AFQMC on cohesion (with the RPA's size correction) gives tetragonal Li₂PbSiO₄ [I4̄2m] a cohesive energy from auxiliary-field quantum Monte Carlo of 5.15 eV per atom and a ratio of the correlation contribution to the total cohesive energy of 37 %. r2SCAN+U predicts that triclinic YFeW₂O₈ [P1̄] has a ρ of 7.51 g cm⁻³ and a formation energy with respect to competing phases of 5 meV atom⁻¹. r2SCAN+U gives double perovskite Nd₂NiMnO₆ (remark: 4f moments left out) a maximum local moment m_max of 2.73 μ_B, a magnetisation μ_0M of 0.51 T and an energy change from FM to the most stable non-FM ordering of 26 meV per magnetic atom. r2SCAN meta-GGA gives filled skutterudite CeRu₄Sb₁₂ a modulus of rigidity of 59 GPa and a Young's modulus (Y) of 149 GPa. HSE06+D3 gives orthorhombic Hg₂PI [Pnma] a formation energy from the elements of -0.2 eV per atom. r2SCAN+rVV10 predicts that orthorhombic KLi₂Sb [Pmmn] has a modulus of rigidity of 13 GPa and a Young's modulus (Y) of 31 GPa. r2SCAN meta-GGA predicts that cubic YPo [Fm3̄m] has a ρ of 7.78 g cm⁻³, a formation energy with respect to competing phases of 68 meV atom⁻¹ and a N(E_F) of 0.66 per eV per atom. r2SCAN meta-GGA predicts that the (10-1) surface of Bi2O2(SO4) [C2/c] has an E_vac − E_VBM of 6.1 eV. r2SCAN meta-GGA predicts that calcite-type gallium orthoborate [R3̄c] has an α_V/3 at 300 K (r2SCAN, full QHA) of 6.2 ppm/°C and a fraction of the positive contribution to thermal expansion canceled by modes with negative Grüneisen parameters at 300 K (r2SCAN) of 0.00 %. diffusion Monte Carlo on cohesion (with LDA's fixed nodes, against r2SCAN+rVV10) gives monoclinic Sr(SH)I [P2₁/m] a cohesive energy correction ΔE_coh from diffusion quantum Monte Carlo of -0.14 eV per atom. HSE06 hybrid DFT predicts that tetragonal SrTe₂ [I4/mcm] has a theoretical bandgap of 0.9 eV. r2SCAN meta-GGA predicts that monoclinic Bi₂FeO₆ [C2/c] has a theoretical bandgap of 1.0 eV. DFT (PBEsol) predicts that the hexagonal Hf₅Ge₃(112̄2) surface [P6₃/mcm] has an E_surf of 2.0 J/m^2. r2SCAN meta-GGA predicts that the tetragonal EuGa₄(110) surface [I4/mmm] has a work function Φ of 3.8 eV. the RPA on the bulk modulus (on r2SCAN's orbitals) gives monoclinic Sc₅GeS₅ [C2/m] a B_RPA of 85.7 GPa. r2SCAN meta-GGA gives cubic Mg₃SbN [Pm3̄m] a modulus of rigidity of 68.5 GPa and a Young's modulus (Y) of 162 GPa. r2SCAN meta-GGA gives the tetragonal CaMnFeGe₂(103) surface [P4/nmm] an E_surf of 1.0 J/m^2. the RPA on formation and cohesion (on r2SCAN's orbitals) predicts that ZnSnF6 [R-3] (remark: from white Sn) has a formation energy in the random phase approximation of -2.63 eV per atom. derived from G0W0 with the Bethe-Salpeter equation (from r2SCAN) and from G0W0@r2SCAN predicts that orthorhombic Li₂B₂Se₅ [Cmcm] has a binding energy of the first singlet exciton normalised by the minimum vertical G0W0 gap of 24.2 %. r2SCAN meta-GGA predicts that the (010) surface of epsilon-Ag3Sn [Pmmn] has an E_surf of 0.8 J/m^2. r2SCAN meta-GGA predicts that orthorhombic TaNiH₃ [Cmcm] has a theoretical bandgap of 0.0 eV. r2SCAN meta-GGA predicts that orthorhombic Au₃InBi₂ [Cmcm] has a formation energy from the elements of -0.1 eV per atom. the RPA on the volume (on r2SCAN's orbitals) predicts that cubic ThNiPb [F4̄3m] has a RPA atomic volume of 24.04 Å³ per atom. r2SCAN meta-GGA predicts that the orthorhombic ThMoC₂(001) surface [Pnma] has a work function Φ of 3.9 eV.